Calculated properties

the (112) ordered AlSb$_{0.5}$As$_{0.5}$ surface (space group P-4m2) (outermost layer Al, subsurface AlSbAs, from the bulk band edges) was studied in r2SCAN+rVV10, where its E$_{vac}$ − E$_{CBM}$ equals 4.13 eV. Substitutional Nb on the Ti site ($\mathrm{Nb_{Ti}}$) in CaHfTi$_2$O$_7$ (space group P-1) (2i position, fractional coordinates 0.13, 0.88, 0.25) was studied in HSE, where its (+/0) level relative to the valence band maximum equals 3.81 eV, its (+/0) level's depth below the conduction band minimum equals 0.82 eV, its (0/-) level relative to the valence band maximum equals 4.30 eV and its (0/-) level's depth below the conduction band minimum equals 0.33 eV. Within HSE, interstitial As ($\mathrm{As_{i}}$) in SrMg$_2$As$_2$ (space group P-3m1) (remark: further charges may be stable) is found to have a (0/-) level relative to the valence band maximum of 1.07 eV and a (0/-) level's depth below the conduction band minimum of 0.88 eV. the (010) ordered Mg$_{0.125}$Zn$_{0.875}$O surface (space group Cm) (outermost layer Zn$_4$O$_4$, subsurface MgZn$_3$O$_4$, from the bulk band edges) was studied in HSE, where its valence band maximum below the vacuum level equals 7.14 eV. Within r²SCAN, the (100) BaNi$_2$Ge$_2$ surface (space group Pnma) (outermost layer 2 Ge, subsurface BaNi$_2$) is found to have an outward displacement of the outermost Ge atoms relative to the slab centre of 0.09 angstrom. Within r2SCAN+rVV10 with HSE06 band edges, interstitial Sc ($\mathrm{Sc_{i}}$) in ScPSe$_3$S (space group P-1) is found to have a ZPL of the conduction-band-to-defect transition (initial charge state +2) of 1.22 eV, a relaxation energy E$_{rel}$ (electron capture, initial charge +2) of 0.29 eV, an avg. phonon energy (e⁻ capture at q = +2) of 19 meV, a S (Huang–Rhys, lower bound) for e⁻ capture at q = +2 of 15.4, a classical ΔE$_b$ for nonradiative electron capture at charge +2 of 0.76 eV and an emission peak energy for radiative electron capture in charge state +2 of 0.94 eV. the (001) Na$_3$ScF$_6$ surface (space group P2$_1$/c) (outermost layer NaF, subsurface F, from the bulk band edges) was studied in HSE, where its E$_{vac}$ − E$_{CBM}$ equals -0.03 eV. Within r²SCAN, a neutral Ir vacancy ($\mathrm{V_{Ir}}$) in IrGe$_4$ (space group P3$_1$21) (Ir-rich chemical potentials) is found to have an unrelaxed E$_{form}$ of 4.05 eV and a net moment change of 0.0 μB. Within r2SCAN+rVV10 with HSE06 band edges, the H interstitial ($\mathrm{H_{i}}$) in CaGa$_2$Se$_4$ (space group I422) is found to have a (+/-) level relative to the valence band maximum of 1.70 eV and a (+/-) level's depth below the conduction band minimum of 0.92 eV. Within r2SCAN+U, the (311) CaMo$_2$O$_4$ surface (space group Fd-3m) (outermost layer O (out of 3 O), subsurface Mo, from the bulk band edges) is found to have an E$_{vac}$ − E$_{CBM}$ of 1.58 eV. A substitutionally disordered alloy of NiW$_{0.875}$Mo$_{0.125}$O$_4$ (space group P2/c) was studied in r2SCAN+U, where its average magnitude of the local Ni spin moment (atomic spheres) equals 1.70 μB. Substitutional vanadium on the Zn site in CdZn$_2$Te$_3$ (space group Cc) (crystallographic site 4a located at 0.0, 0.25, 0.5) was studied in r2SCAN+rVV10 with HSE06 band edges, where its number of unpaired electrons in the +1 charge state equals 2 and its number of unpaired electrons in the 0 charge state equals 3. the (201) Pr$_3$SbO$_7$ surface (space group Cmcm) (outermost layer O (out of PrO$_2$), subsurface O (out of PrO$_2$), PrSbO (out of PrSbO$_2$) and PrO$_2$, from the bulk band edges) was studied in r²SCAN (remark: 4f levels left out), where its E$_{vac}$ − E$_{CBM}$ equals 3.26 eV. F on O's site in Ba2Ga6O11 (space group Pnnm) (site 8h at 0.18 0.55 0.16) was studied in r2SCAN with HSE06 band edges, where its (+/-) level relative to the valence band maximum equals 4.14 eV and its (+/-) level's depth below the conduction band minimum equals 0.39 eV. Within r²SCAN, Mo as a dilute alloying solute in ThRhGa (space group P-62m) (remark: it replaces Rh) is found to have an enthalpy of solution at saturation of 0.95 eV and a change in volume on solute incorporation of 3.6 Å³ per solute atom. Within r2SCAN+rVV10, the (010) (H$_3$O)Al(H$_5$O$_2$)F$_5$·2H$_2$O surface (space group Pc) (outermost layer a half layer of H$_4$F$_2$, subsurface 2 H) is found to have a surface energy γ of 0.42 J m-2.